monoclinic ZrGa₂Al₃ (C2/c, #15) was studied in r2SCAN meta-GGA, where its density of electronic states at εF equals 0.34 per eV per atom. Within r2SCAN meta-GGA, Sr6BiAl(BO3)6 (R-3) is found to have a mh (∥ ab) of 13 mₑ and a hole eff. mass (c direction) of 1.7 mₑ.